DFT results

SnGe3Si8 (space group P3m1), +2% uniaxial strain along [0001] by SevenNet-l3i5 (machine-learned potential) → strain-induced change in total energy 3.110 meV atom⁻¹, tension-positive uniaxial stress 2.219 GPa
ordered Cd0.5Zn0.5S (space group P3m1), -3% isotropic strain within the (0001) plane by PBE → strain-induced change in total energy 14.30 meV atom⁻¹, average in-plane stress (σxx + σyy)/2 (tensile > 0) -3.420 GPa